DFT (PBEsol) run on tetragonal Zr2TiAu [P4/mmm] finished: DOS within ~0.2 eV of EF = 0.878 states/eV per atom, mean Fermi velocity ⟨vF⟩ = 2.641 10⁵ m/s
HSE06 hybrid DFT run on monoclinic Zr8N2O [C2/m], neutral V_Zr defect (3-fold site), 33-atom supercell, elemental reference states (remark: doubtful: it includes the strain energy of another functional's geometry) finished: defect formation energy = 4.72 eV
r2SCAN meta-GGA run on rhombohedral ordered Cs2S0.5Se0.5 [R-3m] finished: Hill-averaged shear modulus GH = 5.39 GPa, Young's modulus (Voigt–Reuss–Hill average) = 14.37 GPa, elastic stiffness c11 = 20.95 GPa, elastic stiffness c12 = 10.51 GPa, elastic stiffness c13 = 11.48 GPa, elastic stiffness c33 = 20.59 GPa
r²SCAN+SOC run on rhombohedral iridium(11-20) surface [R-3m], film 10.8 angstroms in thickness finished: work function = 4.94 eV; vs measured: Ir (Fm-3m): work function 5.3 eV (clean surface in vacuum)
HSE12s run on tetragonal Mg6IrZn [I4/mmm], Cu_Zn defect, 1 of 9 replaced finished: DOS within ~0.4 eV of EF = 0.263 states/eV per atom
HSE06 hybrid DFT run on TiTaRuCo [Pmmm], Mn substituting for Co, 1 in 8 finished: DOS within ~0.4 eV of EF = 0.287 states/eV per atom, spin polarization near the Fermi level = 40.32 %, net spin magnetic moment per cell = 12.83 μB, maximum atom-resolved spin moment = 1.853 μB
r2SCAN meta-GGA run on orthorhombic Ta5V5Si6 [Amm2], neutral N_i defect, 32-atom supercell, elemental reference states finished: defect formation energy = -3.45 eV
r2SCAN meta-GGA run on orthorhombic MgScZr2 [Pmm2], neutral Mg_Sc defect, 32-atom supercell, elemental reference states finished: defect formation energy = 0.19 eV